First-principles data

| crystal | space group | theory | modulus of rigidity [GPa] | Young's modulus [GPa] | expt. |
|---|---|---|---|---|---|
| Ti3Zn3O | Fd-3m, No. 227 | r2SCAN+rVV10 | 99 | 245 | - |
| Ca4Zr4Ge7SiO28 | P1, No. 1 | DFT (r2SCAN) | 53 | 140 | - |
| LaMgNi2Ge2 | P-3m1, No. 164 | DFT (r2SCAN) | 55 | 139 | - |
| chalcopyrite CdSnAs2 | I-42d, No. 122 | DFT (r2SCAN) | 26 | 67 | Young's modulus = 75 GPa |
| HfTa2C3 | Immm, No. 71 | DFT (r2SCAN) | 225 | 542 | - |
| ordered In0.125Ga0.875N | Cm, No. 8 | r2SCAN+rVV10 | 102 | 259 | - |
| Ba7Ti6O19 | C2/m, No. 12 | DFT (r2SCAN) | 47 | 124 | - |
| C49 HfSi2 | Cmcm | DFT (PBEsol) | 102 | 247 | - |